Relaxed structures from a DFT study of one H2 molecule in amorphous Hf2Si2O5N2

They can include metastable forms, forms that only their symmetry keeps from distorting, and reference structures, such as a clean host or a free molecule. Many lattices were held, and may come from another functional. Learned potentials proposed many of the starting structures, and made any amorphous part.

A cell of the film with one added H2 (2 H, 20 Hf, 20 N, 50 O and 20 Si atoms), relaxed in r2SCAN+rVV10:
112
Lattice="11.4538 0.45 -0.1206 0.4542 11.0337 -0.2322 -0.1188 -0.2239 11.1051" pbc="T T T"
O 1.917 6.803 -0.154
O 10.347 7.409 -0.249
O 4.329 9.933 -0.177
Si 10.441 0.797 -0.065
Hf 5.392 0.242 -0.013
N 7.706 6.58 -0.036
N 7.544 10.085 -0.048
N 4.535 6.984 0.103
Si 7.636 4.891 0.433
Si 6.108 6.803 0.731
Hf 3.078 8.359 0.659
Hf 2.312 0.919 0.849
O 9.543 1.883 0.781
Hf 10.849 3.919 0.794
O 0.662 8.609 1.013
O 0.279 0.206 1.052
O 4.237 1.338 1.308
O 2.977 4.314 1.325
O 8.817 4.298 1.386
N 6.251 5.197 1.395
O 11.548 5.576 1.379
Si 7.309 9.406 1.503
H 9.894 10.4 1.542
O 6.414 8.075 1.686
Hf 11.226 7.453 1.841
H 10.167 11.068 1.772
N 2.77 10.247 1.856
O 6.243 10.595 1.912
O 6.675 2.559 2.111
O 8.664 9.207 2.319
O 1.806 2.221 2.546
Hf 8.628 2.338 2.63
Hf 0.763 10.009 2.599
Si 2.824 3.557 2.722
O 1.644 7.026 2.737
O 10.535 3.538 2.927
O 4.117 8.391 2.978
Hf 5.509 1.206 3.202
O 4.318 3.08 3.25
Hf 6.042 4.299 3.183
O 10.983 9.1 3.3
Si 3.575 9.944 3.295
O 7.688 0.792 3.629
N 10.558 0.897 3.711
O 5.015 5.881 3.831
O 10.846 6.49 3.822
Hf 9.389 10.244 3.978
N 8.006 3.828 4.057
N 2.122 4.37 4.067
Hf 0.295 1.98 4.168
N 4.095 0.082 4.294
Si 4.512 7.355 4.255
Hf 9.75 4.89 4.392
N 2.187 9.932 4.403
Hf 1.409 6.301 4.511
O 8.188 9.027 4.913
O 5.715 8.112 4.977
O 5.96 2.561 5.128
N 3.105 7.354 5.205
O 1.982 2.183 5.599
N 10.661 3.421 5.551
Si 2.446 3.801 5.621
Si 2.321 8.773 5.72
Si 6.936 8.675 5.842
Hf 2.969 0.354 5.944
O 0.833 7.996 5.98
O 10.354 10.196 5.96
Hf 7.912 3.034 6.127
O 8.653 5.327 6.069
O 3.928 3.876 6.249
O 8.058 1.095 6.493
Si 5.075 2.789 6.498
O 1.639 4.984 6.458
O 6.436 10.039 6.522
O 9.974 7.523 6.667
Si 10.917 8.829 6.707
O 7.359 7.499 6.894
N 2.938 9.776 6.939
O 4.406 1.363 6.959
Si 8.687 6.597 7.121
Si 10.822 3.489 7.248
N 6.298 3.047 7.641
N 9.266 3.061 7.848
O 11.171 4.96 7.788
Hf 6.271 0.511 7.945
Hf 9.556 0.497 7.852
O 0.585 2.104 7.995
Si 1.148 5.238 8.069
O 11.091 9.516 8.173
O 0.806 6.761 8.407
N 8.762 5.859 8.647
N 8.456 10.945 8.664
O 5.413 10.47 8.871
Hf 3.434 9.959 8.953
Si 8.867 4.176 9.112
O 2.191 4.574 9.06
O 8.663 8.329 9.256
Si 6.02 3.207 9.394
N 10.758 1.069 9.505
Si 0.763 1.486 9.536
N 2.226 0.66 9.791
O 5.835 1.618 9.828
O 4.746 4.053 9.843
Si 8.615 9.814 9.897
Si 8.797 6.896 10.024
Hf 0.337 7.88 10.009
O 2.074 8.889 9.987
N 7.479 3.77 10.054
O 10.073 4.239 10.176
O 10.123 10.082 10.582
Hf 3.234 5.073 10.738
O 0.845 2.335 10.986

A cell of the film with one added H2 (2 H, 20 Hf, 20 N, 50 O and 20 Si atoms), relaxed in r2SCAN+rVV10:
112
Lattice="11.4538 0.45 -0.1206 0.4542 11.0337 -0.2322 -0.1188 -0.2239 11.1051" pbc="T T T"
O 1.957 6.85 -0.161
O 10.384 7.435 -0.249
O 4.317 10.019 -0.202
N 7.453 10.123 -0.153
N 7.728 6.645 -0.065
Si 10.409 0.837 -0.018
N 4.588 7.079 0.148
Si 7.654 4.958 0.42
Hf 3.099 8.431 0.643
Hf 2.307 0.969 0.838
O 9.52 1.931 0.809
Hf 10.858 3.963 0.792
Si 6.17 6.911 0.759
O 0.688 8.648 0.985
O 0.261 0.244 1.077
O 4.209 1.444 1.267
O 2.995 4.368 1.307
O 8.844 4.368 1.368
N 6.299 5.299 1.414
O 11.581 5.602 1.405
Si 7.328 9.578 1.446
O 6.571 8.171 1.724
Hf 11.265 7.487 1.833
N 2.781 10.298 1.84
O 6.223 10.723 1.85
H 8.978 6.832 2.04
O 6.679 2.647 2.094
O 8.733 9.661 2.182
H 9 7.411 2.534
O 1.808 2.275 2.552
Hf 8.623 2.388 2.632
Hf 0.77 10.017 2.575
Si 2.835 3.613 2.707
O 1.682 7.118 2.741
O 10.558 3.567 2.926
O 4.159 8.476 2.977
Hf 5.512 1.304 3.194
O 4.332 3.151 3.239
Hf 6.066 4.381 3.191
O 10.94 9.137 3.247
Si 3.588 10.019 3.28
N 10.49 0.91 3.57
O 7.634 0.927 3.7
O 5.03 5.96 3.836
O 10.937 6.519 3.889
N 8.033 3.922 4.04
Hf 9.392 10.37 3.953
Hf 0.282 1.964 4.139
N 2.155 4.437 4.052
N 4.107 0.155 4.278
Si 4.54 7.44 4.258
Hf 9.806 4.931 4.39
N 2.179 10.023 4.38
Hf 1.466 6.365 4.511
O 8.226 9.018 4.794
O 5.741 8.184 4.988
O 5.979 2.68 5.112
N 3.136 7.455 5.209
N 10.659 3.397 5.537
O 1.978 2.244 5.579
Si 2.458 3.855 5.6
Si 2.329 8.863 5.704
Si 7.009 8.721 5.793
Hf 2.99 0.44 5.93
O 0.854 8.08 5.974
O 10.362 10.271 5.963
Hf 7.937 3.102 6.106
O 8.724 5.372 6.069
O 3.929 3.932 6.251
O 1.665 5.042 6.446
O 8.073 1.165 6.488
Si 5.101 2.873 6.487
O 6.556 10.096 6.488
O 10.016 7.588 6.663
Si 10.937 8.907 6.703
O 4.45 1.43 6.924
O 7.419 7.552 6.859
N 2.944 9.871 6.914
Si 8.742 6.65 7.109
Si 10.835 3.505 7.234
N 6.325 3.137 7.623
N 9.279 3.111 7.845
O 11.217 4.969 7.766
Hf 6.301 0.57 7.918
Hf 9.574 0.573 7.857
O 0.566 2.087 7.988
Si 1.183 5.269 8.063
O 11.118 9.575 8.18
O 0.819 6.787 8.404
N 8.808 5.916 8.637
N 8.48 11.006 8.656
O 5.396 10.559 8.814
Hf 3.43 10.017 8.927
Si 8.9 4.233 9.105
O 2.232 4.626 9.062
O 8.733 8.394 9.255
Si 6.053 3.285 9.372
N 10.735 1.105 9.548
Si 0.741 1.508 9.546
N 2.213 0.703 9.783
O 5.851 1.698 9.794
O 4.795 4.146 9.836
Si 8.611 9.878 9.896
N 7.51 3.833 10.046
Si 8.835 6.954 10.012
Hf 0.358 7.911 9.992
O 2.093 8.916 9.955
O 10.111 4.288 10.164
Hf 3.285 5.149 10.742
O 10.058 10.149 10.694
Hf 5.242 0.12 11.043
O 0.845 2.366 10.991

A cell of the film with one added H2 (2 H, 20 Hf, 20 N, 50 O and 20 Si atoms), relaxed in r2SCAN+rVV10:
112
Lattice="11.173 -0.1768 -0.0694 -0.1798 10.9036 -0.0753 -0.0705 -0.0753 11.4822" pbc="T T T"
Si 7.154 10.189 -0.091
O 7.715 0.86 0.136
O 3.362 8.662 0.298
O 4.842 4.997 0.464
O 9.618 6.129 0.475
N 5.773 7.516 0.608
Hf 9.82 8.27 0.699
O 0.683 4.64 0.932
O 4.184 0.235 1.006
N 6.584 3.274 1.054
Hf 3.806 6.681 1.118
O 10.342 10.157 1.072
Si 7.459 1.899 1.401
O 6.929 9.833 1.544
O 1.384 1.422 1.671
Si 6.721 8.198 1.807
O 8.955 2.155 2.023
O 0.064 7.598 2.033
O 8.278 7.699 2.046
Si 0.389 0.209 2.152
O 3.172 4.924 2.178
Hf 1.849 3.453 2.265
Hf 10.502 5.457 2.322
O 3.625 2.398 2.493
Hf 5.024 3.93 2.454
O 6.58 1.28 2.636
Hf 3.215 0.437 2.736
O 5.793 5.716 2.91
N 3.21 7.556 2.924
N 1.274 10.096 2.9
O 8.745 5.158 3.05
N 11.032 3.564 3.162
Si 9.962 2.271 3.26
O 10.765 0.781 3.364
N 6.214 8.259 3.45
Hf 1.34 8.056 3.6
N 4.327 9.996 3.666
Hf 6.384 10.614 3.688
Hf 7.403 6.371 3.821
Si 4.5 8.236 3.754
O 2.168 3.653 4.31
O 5.391 3.597 4.405
N 0.117 6.39 4.538
O 8.305 -0.119 4.625
O 10.728 8.758 4.637
O 9.354 2.331 4.777
N 2.666 0.862 4.864
Hf 0.595 10.721 4.973
Hf 0.128 4.297 5.336
O 8.757 7.03 5.281
Si 2.309 2.411 5.37
Si 10.336 7.385 5.425
O 4.324 7.887 5.359
O 1.962 9.219 5.382
O 5.722 0.733 5.545
Si 9.028 0.911 5.641
Hf 3.777 10.139 5.659
Si 5.659 4.389 5.754
N 6.76 5.707 5.777
O 0.783 2.456 5.945
N 10.399 0.188 6.297
O 4.335 5.335 6.329
O 3.258 2.947 6.567
O 1.71 5.132 6.595
O 7.991 1.475 6.739
Si 6.362 1.558 6.84
O 5.451 9.351 6.821
N 10.153 4.681 6.948
N 5.897 3.234 7.004
Si 3.134 4.479 7.025
Hf 5.54 7.281 6.976
Hf 8.41 5.93 7.172
N 10.309 7.415 7.205
O 3.55 0.016 7.578
Si 10.725 0.352 7.939
Hf 0.587 6.171 7.947
O 7.533 7.783 7.881
O 1.117 0.146 8.349
O 6.052 0.85 8.267
O 7.943 4.05 8.353
O 6.112 5.711 8.405
O 10.546 1.819 8.537
Si 6.299 4.059 8.459
O 1.881 7.548 8.525
O 3.267 4.533 8.62
Hf 4.956 10.072 8.61
O 9.603 10.24 8.687
Hf 9.944 3.588 8.8
Si 2.611 0.431 8.861
O 4.927 7.907 8.85
Hf 9.335 8.355 8.877
O 3.066 1.921 9.27
O 8.958 6.239 9.41
N 0.394 4.941 9.565
Si 3.604 3.378 9.738
N 5.381 3.498 9.835
N 3.005 10.166 9.879
Hf 6.389 7.436 10.2
Hf 1.787 8.197 10.331
O 10.887 8.161 10.398
N 5.605 9.825 10.598
O 9.166 3.772 10.664
Si 8.773 5.307 10.764
N 8.055 8.764 10.764
O 7.115 5.396 10.904
H 10.856 1.367 11.046
O 2.557 3.725 10.956
Si 1.38 4.95 10.968
N 2.172 6.421 11.23
Si 6.019 4.167 11.292
Si 4.005 9.968 11.277
H 10.37 1.829 11.37

A cell of the film with one added H2 (2 H, 20 Hf, 20 N, 50 O and 20 Si atoms), relaxed in r2SCAN+rVV10:
112
Lattice="11.173 -0.1768 -0.0694 -0.1798 10.9036 -0.0753 -0.0705 -0.0753 11.4822" pbc="T T T"
Si 7.148 10.19 -0.096
O 7.726 0.857 0.129
O 3.36 8.665 0.29
O 4.847 4.996 0.463
O 9.622 6.13 0.477
N 5.774 7.514 0.599
Hf 9.82 8.276 0.705
O 0.69 4.639 0.936
O 4.143 0.247 0.991
N 6.593 3.274 1.051
Hf 3.807 6.682 1.114
O 10.331 10.17 1.08
Si 7.475 1.9 1.392
O 6.923 9.833 1.539
O 1.362 1.441 1.711
Si 6.718 8.197 1.801
O 8.972 2.155 2.01
O 0.06 7.605 2.04
O 8.276 7.701 2.043
Si 0.374 0.212 2.173
O 3.182 4.929 2.182
Hf 1.853 3.464 2.281
Hf 10.506 5.459 2.322
O 3.626 2.401 2.497
Hf 5.032 3.928 2.451
O 6.592 1.283 2.626
Hf 3.207 0.44 2.74
O 5.802 5.713 2.907
N 3.207 7.56 2.919
N 1.266 10.101 2.912
O 8.748 5.163 3.05
N 11.034 3.569 3.17
Si 9.961 2.277 3.259
O 10.751 0.781 3.384
N 6.211 8.259 3.443
Hf 1.34 8.062 3.609
Si 4.498 8.239 3.748
N 4.324 9.999 3.657
Hf 6.381 10.616 3.676
Hf 7.406 6.375 3.821
O 2.171 3.661 4.322
O 5.39 3.599 4.405
N 0.12 6.393 4.543
O 8.295 -0.116 4.619
O 10.732 8.762 4.653
O 9.337 2.343 4.769
N 2.667 0.865 4.869
Hf 0.597 10.727 4.992
Hf 0.13 4.301 5.338
O 8.759 7.03 5.284
Si 2.309 2.413 5.376
Si 10.337 7.385 5.431
O 4.327 7.891 5.354
O 1.969 9.22 5.384
O 5.718 0.735 5.542
Si 9.014 0.921 5.63
Hf 3.785 10.138 5.656
Si 5.659 4.391 5.753
N 6.761 5.708 5.776
O 0.781 2.455 5.946
N 10.38 0.201 6.287
O 4.336 5.338 6.329
O 3.256 2.949 6.574
O 1.711 5.132 6.6
O 7.984 1.486 6.732
Si 6.357 1.56 6.837
O 5.463 9.348 6.818
N 5.894 3.236 7.004
Si 3.136 4.483 7.028
N 10.154 4.673 6.952
Hf 5.544 7.28 6.973
Hf 8.413 5.925 7.174
N 10.307 7.405 7.209
O 3.579 0.025 7.57
Si 10.733 0.353 7.919
O 7.538 7.778 7.888
Hf 0.584 6.163 7.952
O 1.147 0.163 8.233
O 6.063 0.849 8.266
O 7.944 4.043 8.357
O 6.118 5.71 8.405
Si 6.302 4.056 8.459
O 1.877 7.543 8.525
O 10.538 1.798 8.572
O 3.272 4.538 8.623
Hf 4.965 10.072 8.607
O 9.651 10.221 8.685
Si 2.614 0.435 8.835
Hf 9.944 3.578 8.804
O 4.933 7.906 8.849
Hf 9.339 8.346 8.883
O 3.075 1.922 9.255
O 8.969 6.228 9.411
N 0.398 4.928 9.567
Si 3.609 3.376 9.735
N 5.384 3.496 9.835
N 2.993 10.164 9.859
Hf 6.394 7.425 10.193
Hf 1.785 8.194 10.331
O 10.887 8.156 10.408
H 0.363 1.122 10.572
N 5.595 9.84 10.6
O 9.182 3.763 10.671
Si 8.784 5.298 10.768
N 8.051 8.766 10.759
O 7.124 5.39 10.902
H 0.963 1.215 11.006
O 2.563 3.718 10.955
Si 1.385 4.943 10.969
N 2.175 6.416 11.228
Si 6.023 4.165 11.29
Si 3.989 9.978 11.265

A cell of the film with one added H2 (2 H, 20 Hf, 20 N, 50 O and 20 Si atoms), relaxed in r2SCAN+rVV10:
112
Lattice="11.173 -0.1768 -0.0694 -0.1798 10.9036 -0.0753 -0.0705 -0.0753 11.4822" pbc="T T T"
Si 7.154 10.188 -0.09
O 7.714 0.861 0.132
O 3.358 8.661 0.287
O 4.856 5.01 0.461
O 9.612 6.139 0.487
N 5.775 7.521 0.621
Hf 9.818 8.285 0.718
O 0.689 4.658 0.923
O 4.162 0.237 0.987
N 6.606 3.3 1.057
Hf 3.808 6.686 1.115
O 10.322 10.184 1.078
Si 7.449 1.903 1.394
O 6.937 9.837 1.548
O 1.361 1.438 1.63
Si 6.725 8.201 1.816
O 0.067 7.616 2.043
Si 0.384 0.23 2.148
O 8.931 2.142 2.051
O 8.283 7.705 2.064
Hf 1.854 3.461 2.242
O 3.183 4.929 2.175
Hf 10.506 5.471 2.323
O 3.625 2.398 2.484
Hf 5.031 3.929 2.452
O 6.515 1.284 2.592
Hf 3.219 0.436 2.729
O 5.787 5.718 2.924
N 3.209 7.571 2.919
N 1.264 10.115 2.904
N 11.05 3.584 3.127
O 8.751 5.163 3.063
Si 9.976 2.3 3.244
O 10.785 0.818 3.37
N 6.224 8.267 3.463
Hf 1.343 8.067 3.611
N 4.335 10.005 3.66
Hf 6.399 10.64 3.673
Hf 7.399 6.367 3.832
Si 4.506 8.242 3.752
O 2.164 3.648 4.295
O 5.403 3.593 4.407
O 8.347 0.089 4.498
N 0.122 6.393 4.545
O 10.721 8.771 4.67
O 9.442 2.451 4.794
N 2.676 0.863 4.86
Hf 0.598 10.741 4.977
Hf 0.108 4.272 5.328
O 8.761 7.006 5.288
Si 2.321 2.415 5.359
Si 10.34 7.379 5.433
O 4.313 7.885 5.355
O 1.964 9.23 5.379
O 5.75 0.718 5.548
Si 9.058 1.017 5.617
Hf 3.784 10.137 5.653
Si 5.65 4.385 5.761
N 6.747 5.709 5.801
O 0.803 2.456 5.951
H 8.424 9.451 6.208
N 10.392 0.248 6.289
O 4.314 5.329 6.319
O 3.267 2.943 6.56
O 1.696 5.113 6.602
H 7.771 9.422 6.563
O 8.004 1.551 6.708
Si 6.376 1.565 6.836
O 5.451 9.317 6.831
N 5.881 3.228 7.012
Si 3.122 4.468 7.032
N 10.145 4.648 6.957
Hf 5.49 7.236 6.997
Hf 8.431 5.917 7.172
N 10.287 7.393 7.21
O 3.578 0.034 7.569
Si 10.725 0.359 7.939
Hf 0.566 6.14 7.953
O 7.494 7.69 8.022
O 1.134 0.166 8.287
O 6.103 0.827 8.254
O 7.915 4.074 8.373
O 5.991 5.685 8.435
Si 6.271 4.055 8.47
O 1.854 7.533 8.513
O 10.513 1.781 8.636
O 3.267 4.514 8.626
Hf 4.963 10.072 8.605
O 9.64 10.191 8.654
Si 2.617 0.432 8.842
Hf 9.928 3.573 8.826
O 4.884 7.913 8.863
Hf 9.341 8.324 8.914
O 3.067 1.915 9.274
O 9.064 6.179 9.402
N 0.41 4.895 9.561
Si 3.609 3.367 9.751
N 5.382 3.47 9.854
N 3.001 10.159 9.859
Hf 6.36 7.442 10.19
Hf 1.789 8.188 10.319
O 10.892 8.161 10.421
N 5.605 9.821 10.596
O 9.172 3.758 10.694
Si 8.792 5.3 10.771
N 8.058 8.761 10.773
O 7.129 5.408 10.877
O 2.57 3.715 10.975
Si 1.392 4.942 10.96
N 2.186 6.414 11.21
Si 6.03 4.178 11.289
Si 3.996 9.967 11.263

A cell of the film with one added H2 (2 H, 20 Hf, 20 N, 50 O and 20 Si atoms), relaxed in r2SCAN+rVV10:
112
Lattice="11.173 -0.1768 -0.0694 -0.1798 10.9036 -0.0753 -0.0705 -0.0753 11.4822" pbc="T T T"
Si 7.194 10.19 -0.1
O 7.74 0.865 0.112
O 3.409 8.587 0.215
O 4.872 4.996 0.451
O 9.652 6.134 0.451
N 5.805 7.514 0.613
Hf 9.852 8.274 0.681
O 0.7 4.618 0.907
N 6.634 3.295 1.024
O 4.209 0.042 1.11
Hf 3.827 6.668 1.103
O 10.355 10.17 1.052
Si 7.497 1.911 1.378
O 6.972 9.842 1.536
O 1.381 1.426 1.632
Si 6.756 8.207 1.803
O 8.992 2.144 2.004
O 0.096 7.601 2.014
O 8.312 7.703 2.034
Si 0.402 0.214 2.137
Hf 1.872 3.444 2.238
O 3.196 4.916 2.166
Hf 10.531 5.455 2.296
O 3.655 2.377 2.429
Hf 5.056 3.924 2.428
O 6.605 1.297 2.61
Hf 3.223 0.431 2.768
O 5.819 5.71 2.894
N 3.243 7.576 2.901
N 1.285 10.102 2.894
O 8.774 5.156 3.024
N 11.059 3.567 3.143
Si 9.99 2.275 3.245
O 10.792 0.785 3.361
N 6.245 8.269 3.443
Hf 1.367 8.056 3.583
Si 4.532 8.25 3.743
N 4.36 10.009 3.69
Hf 6.409 10.637 3.682
Hf 7.433 6.369 3.798
O 2.19 3.62 4.278
O 5.401 3.594 4.382
N 0.147 6.394 4.513
O 8.331 -0.096 4.623
O 10.743 8.759 4.624
O 9.387 2.348 4.766
N 2.671 0.853 4.887
Hf 0.606 10.708 4.972
Hf 0.148 4.301 5.315
O 8.786 7.022 5.26
O 4.351 7.895 5.349
Si 2.327 2.412 5.375
Si 10.363 7.379 5.405
O 1.981 9.205 5.37
O 5.754 0.747 5.542
Si 9.058 0.933 5.64
Si 5.683 4.395 5.725
N 6.793 5.704 5.743
Hf 3.794 10.125 5.668
O 0.817 2.496 5.98
N 10.435 0.228 6.303
O 4.371 5.353 6.307
O 3.303 2.971 6.538
O 1.74 5.151 6.553
O 8.023 1.494 6.74
Si 6.392 1.573 6.832
O 5.483 9.367 6.813
N 10.18 4.674 6.93
N 5.929 3.248 6.98
Si 3.162 4.503 6.993
Hf 5.584 7.296 6.957
Hf 8.434 5.925 7.153
N 10.342 7.408 7.182
O 3.585 0.014 7.582
O 7.575 7.8 7.844
Hf 0.611 6.159 7.922
Si 10.76 0.356 7.954
O 1.153 0.126 8.339
O 6.08 0.871 8.266
O 7.979 4.043 8.333
Si 6.338 4.083 8.424
O 6.189 5.736 8.354
O 1.913 7.536 8.494
O 10.593 1.79 8.636
O 3.279 4.567 8.59
Hf 4.993 10.084 8.603
O 9.622 10.227 8.659
Hf 9.974 3.573 8.787
O 4.958 7.913 8.83
Si 2.641 0.444 8.858
Hf 9.365 8.344 8.851
O 3.068 1.959 9.201
O 8.999 6.236 9.381
N 0.418 4.929 9.541
Si 3.625 3.404 9.697
N 5.404 3.569 9.791
N 3.044 10.193 9.889
Hf 6.411 7.466 10.205
Hf 1.809 8.175 10.3
O 10.915 8.159 10.38
O 9.199 3.774 10.646
N 5.649 9.793 10.588
H 5.162 1.549 10.726
Si 8.809 5.311 10.739
N 8.091 8.766 10.754
O 2.589 3.727 10.93
Si 1.397 4.937 10.946
O 7.151 5.418 10.881
N 2.176 6.406 11.219
H 4.746 1.442 11.335
Si 6.056 4.191 11.266
Si 4.044 9.911 11.268

A cell of the film with one added H2 (2 H, 20 Hf, 20 N, 50 O and 20 Si atoms), relaxed in r2SCAN+rVV10:
112
Lattice="11.173 -0.1768 -0.0694 -0.1798 10.9036 -0.0753 -0.0705 -0.0753 11.4822" pbc="T T T"
Si 7.117 10.178 -0.065
O 7.69 0.842 0.19
O 3.334 8.656 0.302
O 4.809 4.988 0.478
O 9.588 6.136 0.493
N 5.746 7.504 0.607
Hf 9.786 8.275 0.714
O 0.646 4.644 0.947
O 4.141 0.233 1.009
N 6.544 3.259 1.073
Hf 3.771 6.677 1.121
O 10.293 10.173 1.078
Si 7.431 1.897 1.437
O 6.88 9.819 1.567
O 1.315 1.441 1.651
Si 6.683 8.18 1.819
O 8.93 2.167 2.038
O 0.026 7.607 2.055
O 8.244 7.697 2.062
Si 0.346 0.22 2.156
O 3.138 4.925 2.186
Hf 1.812 3.455 2.273
Hf 10.472 5.462 2.337
O 3.583 2.392 2.498
Hf 4.985 3.927 2.469
Hf 3.182 0.428 2.744
O 6.56 1.278 2.674
O 5.772 5.705 2.922
N 3.171 7.556 2.929
N 1.235 10.109 2.906
O 8.718 5.159 3.069
N 11.004 3.571 3.182
Si 9.933 2.279 3.277
O 10.732 0.786 3.381
N 6.175 8.243 3.464
Hf 1.306 8.068 3.619
N 4.298 9.993 3.671
Hf 6.358 10.599 3.706
Hf 7.374 6.368 3.841
Si 4.462 8.231 3.764
O 2.148 3.663 4.318
O 5.35 3.601 4.424
N 0.089 6.398 4.562
O 8.274 -0.128 4.656
O 10.696 8.772 4.667
O 9.318 2.333 4.79
N 2.644 0.863 4.867
Hf 0.561 10.743 4.991
O 8.727 7.031 5.299
Si 2.288 2.415 5.368
Hf 0.099 4.299 5.352
Si 10.305 7.393 5.447
O 4.281 7.888 5.37
O 1.93 9.232 5.386
O 5.689 0.736 5.551
Si 8.996 0.916 5.66
Hf 3.748 10.139 5.667
Si 5.622 4.395 5.771
N 6.726 5.712 5.802
O 0.754 2.44 5.922
N 10.366 0.208 6.327
O 4.296 5.337 6.346
O 3.222 2.944 6.579
O 1.671 5.121 6.616
O 7.954 1.493 6.75
Si 6.32 1.565 6.843
O 5.428 9.347 6.825
N 5.863 3.241 7.022
Si 3.098 4.475 7.042
N 10.119 4.66 6.974
Hf 5.504 7.28 6.988
Hf 8.388 5.934 7.197
N 10.269 7.409 7.228
O 3.542 0.021 7.583
O 7.498 7.789 7.906
Si 10.737 0.357 7.964
Hf 0.538 6.153 7.969
O 1.117 0.065 8.316
O 6.017 0.848 8.265
O 7.907 4.084 8.369
O 6.053 5.718 8.438
Si 6.261 4.067 8.479
O 1.845 7.529 8.533
O 10.707 1.827 8.592
O 3.231 4.523 8.636
Hf 4.935 10.065 8.62
O 9.583 10.267 8.709
Hf 9.903 3.536 8.822
Si 2.589 0.414 8.86
O 4.9 7.91 8.864
Hf 9.304 8.376 8.899
H 8.172 1.577 9.065
O 3.018 1.91 9.28
O 8.905 6.267 9.441
N 0.337 4.93 9.584
H 8.311 1.718 9.784
Si 3.564 3.365 9.752
N 5.345 3.487 9.851
N 2.983 10.153 9.879
Hf 6.371 7.415 10.197
Hf 1.757 8.192 10.333
O 10.857 8.169 10.411
N 5.577 9.834 10.609
O 9.163 3.778 10.692
Si 8.751 5.308 10.78
N 8.027 8.768 10.782
O 7.089 5.373 10.92
O 2.516 3.719 10.969
Si 1.338 4.945 10.978
N 2.135 6.415 11.234
Si 5.984 4.153 11.309
Si 3.976 9.963 11.282

A cell of the film with one added H2 (2 H, 20 Hf, 20 N, 50 O and 20 Si atoms), relaxed in r2SCAN+rVV10:
112
Lattice="10.8754 -0.0649 -0.2074 -0.0651 11.0764 -0.2528 -0.2066 -0.2568 11.6955" pbc="T T T"
Si 6.729 6.017 -0.102
N 5.217 6.913 -0.149
Si 10.185 3.795 0.021
N 9.958 5.505 0.318
O 8.587 10.661 0.308
N 1.002 3.441 0.554
N 2.927 9.211 0.612
O 8.982 2.967 0.713
O 2.951 5.079 0.711
Hf 7.013 2.792 0.802
N 0.718 7.755 0.889
Hf 1.333 1.28 0.965
Hf 4.921 8.645 1.072
O 6.601 0.829 1.16
O 6.989 8.707 1.548
Hf 4.769 5.312 1.569
Si 1.607 8.983 1.638
Si 1.865 4.357 1.735
N 7.099 5.976 1.662
Si -0.071 6.488 1.659
O 0.769 10.405 1.747
O 3.096 1.521 1.815
O 5.143 3.202 1.77
Hf 7.331 10.612 2.217
O 0.922 5.448 2.437
O 4.193 7.27 2.438
O 5.208 10.209 2.415
O 0.289 1.726 2.617
Si 4.002 2.481 2.707
O 9.958 7.045 2.663
Hf 8.166 7.615 2.854
O 9.009 9.616 2.915
O 7.529 3.467 2.959
N 2.931 3.876 3.032
Si 7.012 5.045 3.123
O 2.086 8.629 3.158
Hf 10.49 0.103 3.286
O 8.63 1.171 3.467
O 5.457 5.112 3.489
Si 3.333 7.744 3.807
O 4.615 1.63 3.922
H 2.803 0.259 4.003
H 2.595 10.628 3.998
Si 8.353 2.635 4.131
O 7.984 5.782 4.152
O 6.839 10.475 4.31
Hf 4.793 10.807 4.314
O 9.663 3.482 4.529
Si 2.688 4.681 4.546
N 2.626 6.408 4.582
O 7.793 8.022 4.849
N 4.228 8.769 4.844
O 0.559 0.167 5.195
O 1.266 4.318 5.259
O 7.326 2.53 5.405
Si 7.607 9.523 5.408
Si 10.616 4.279 5.616
O 3.733 4.107 5.654
N 10.378 5.937 6.02
N 8.978 10.13 6.101
Hf 8.315 6.33 6.214
O 5.922 6.257 6.275
Hf 1.505 6.801 6.303
O 4.959 0.526 6.431
Hf 4.984 7.99 6.629
O 6.557 9.435 6.668
Hf 0.068 10.492 6.667
Si 7.311 3.103 6.94
O 10.588 3.328 6.923
O 8.033 4.53 6.944
N 1.233 8.724 6.933
Hf 4.603 4.972 7.133
N 3.354 6.75 7.403
O 5.865 3.326 7.692
O 3.945 9.684 7.674
O 8.108 1.989 7.819
Si 4.771 0.11 7.945
O 8.052 7.377 7.889
Hf 8.082 -0.019 7.966
O 10.157 0.491 8.131
Si 2.333 9.349 8.068
O 1.826 -0.142 8.329
Hf 10.304 2.46 8.602
O 5.583 7.296 8.739
O 6.132 -0.021 8.812
O 3.901 1.203 8.819
N 3.956 4.674 9.162
N 1.407 2.436 9.307
Si 7.161 7.466 9.258
Si 2.325 1.04 9.481
O 10.17 6.544 9.55
Hf 3.778 6.693 9.634
N 2.5 8.674 9.623
Hf 5.144 3.064 9.837
O 8.461 -0.114 9.881
N 9.638 3.816 10.01
O 7.13 8.853 10.05
O 1.914 6.058 10.22
N 7.64 6.175 10.347
Hf 2.216 3.991 10.433
Si 9.251 5.493 10.364
O 10.4 9.306 10.355
Hf 0.678 7.723 10.563
O 6.475 1.7 10.65
Hf 6.572 10.708 10.684
Si 9.497 10.557 10.796
N 2.343 0.205 10.938
O 3.59 2.691 10.922
Si 3.03 9.818 10.89
O 4.715 9.78 11.01
O 10.443 0.817 11.155
N 5.957 4.158 11.441
